Crystal & Space group & Case & Theory & Ballistic-limit conductance per cross-sectional area, current crossing the (001) plane [×10¹⁵ S/m²] & Ballistic-limit conductance per cross-sectional area, current crossing the (100) plane [×10¹⁵ S/m²] & Ballistic-limit conductance per cross-sectional area, current crossing the (110) plane [×10¹⁵ S/m²] & Ballistic-limit conductance per cross-sectional area, current crossing the (101) plane [×10¹⁵ S/m²] & Ballistic-limit conductance per cross-sectional area, current crossing the (111) plane [×10¹⁵ S/m²] \\
\hline
BaMg₄Ge₃ & P4/mmm & relaxed using the r2SCAN functional & PBEsol & 0.0815 & 0.111 & 0.121 & 0.112 & 0.118 \\